First-principles data

Au2CuTiTe4 (space group I-42m, #121) by r²SCAN+SOC -> formation energy -0.2 eV/atom
Sc4PtNi2Ga (space group R-3m, #166) by HSE06 -> formation energy -0.8 eV/atom
Sc4SnSe3 (space group Cmmm, #65) by LDA (remark: doubtful: it includes the strain energy of another functional's geometry) -> formation energy -1.5 eV/atom
Co3CuAl3 (space group R3m) by GAM (remark: doubtful: it includes the strain energy of another functional's geometry) -> formation energy 0.0 eV/atom
Ta6C3N (space group R3, #146) by PET-MAD-S 1.6 (machine-learned potential) -> formation energy -0.8 eV/atom
Mg3Cu3Sb4 (space group P-43m, #215) by PBEsol -> formation energy 0.0 eV/atom
TaCo6Al5 (space group Cmmm, #65) by r2SCAN -> formation energy -0.5 eV/atom
Ti2V2C3 (space group R3m, #160) by r2SCAN (remark: doubtful: it includes the strain energy of another functional's geometry) -> formation energy -0.7 eV/atom
Co3NiGe4 (space group Pm, #6) by PBEsol -> formation energy -0.3 eV/atom
BaAgSi6 (space group P4/mmm, #123) by PET-OMat-S (machine-learned potential) -> formation energy 0.1 eV/atom
Hf4NbWN6 (space group Amm2) by PET-OMat-S (machine-learned potential) -> formation energy -1.4 eV/atom
SrNiPdGeSi (space group Pma2, #28) by MACE-MPA-0 (machine-learned potential) -> formation energy -0.6 eV/atom
Pb2LaTaO6 (space group R-3, #148) by SevenNet-l3i5 (machine-learned potential) -> formation energy -2.3 eV/atom
Cs2RuCl2Br4 (space group I4/mmm, #139) by r2SCAN -> formation energy -1.4 eV/atom
CuGa2Te4 (space group P-42m, #111) by LDA -> formation energy -0.2 eV/atom
Ge2BiSbTe5 (space group P1, #1) by LDA (remark: doubtful: it includes the strain energy of another functional's geometry) -> formation energy 0.0 eV/atom